Simulation summary

Q: What does optB88-vdW//r2SCAN+rVV10 give for the reaction [C2H3O2]* + Ru(C6H6)(chd) → [C2H3O2]Ru(C6H6)* + chd (Ru(C6H6)(chd) = (benzene)(1,3-cyclohexadiene)ruthenium) at a full inhibitor layer of acetic acid (bound by AcOH + OH* → C2H3O2* + H2O; 3.4 per nm²) on OH-terminated amorphous SiO2 (4.1 OH nm⁻²) (1.45 nm² supercell) (remark: not checked against measurements; from a constrained structure, not a true saddle; one patch of a glass that a learned potential made; the products lie above the transition state; the slab has a lower form)?
A: The transition-state level, with the zero of energy at the separated reactants is 1.94 eV.

Q: What does rev-vdW-DF2//r2SCAN+rVV10 give for the reaction [C2H5O]* + Ru(EtCp)2 → EtCp* + [C2H5O]Ru(EtCp) (Ru(EtCp)2 = bis(ethylcyclopentadienyl)ruthenium) at a full inhibitor layer of ethanol (bound by EtOH → C2H5O* + ½ H2; 5.7 per nm²) on bare (0001) face of ruthenium (1.57 nm² supercell) (remark: not checked against measurements; from a constrained structure, not a true saddle; the top may be a constrained point on the way into the layer)?
A: The transition-state level, with the zero of energy at the separated reactants is 2.66 eV.

Q: What does rev-vdW-DF2//r2SCAN+rVV10 give for the reaction Ru(PhEt)(Et-chd) → Ru(PhEt)* + Et-chd (Ru(PhEt)(Et-chd) = (1-ethyl-1,4-cyclohexadiene)(ethylbenzene)ruthenium) at a full inhibitor layer of butanal (bound by butanal → C4H8O*; 0.9 per nm²) on amorphous Si3N4 with 4.3 NH2 and 4.3 NH per nm² (1.16 nm² cell) (remark: not checked against measurements; from a constrained structure, not a true saddle; its edge-sharing tetrahedra may be unusually reactive; one patch of a glass that a learned potential made; the slab has a lower form)?
A: The transition-state level, with the zero of energy at the separated reactants is 0.80 eV, the reaction barrier from the adsorbed state is 1.74 eV and the TS energy on the inhibited surface relative to that on the uninhibited surface, each at its best site is -0.70 eV.

Task: estimate the optB88-vdW//r2SCAN+rVV10 result for the reaction Hf(NMe2)4 → Hf(NMe2)3* + NMe2* (Hf(NMe2)4 = tetrakis(dimethylamido)hafnium) at a full inhibitor layer of (diethylamino)trimethylsilane (bound by SiMe3(NEt2) → SiC7H18N* + ½ H2; 2.0 per nm²) on bare (110) face of tungsten (1.48 nm² supercell) (remark: not checked against measurements; an unconfirmed saddle; other bonds change too; the inhibitors move aside, over an unknown barrier).
Answer: transition-state level, with the zero of energy at the separated reactants 1.24 eV and TS energy on the inhibited surface relative to that on the uninhibited surface, each at its best site 4.20 eV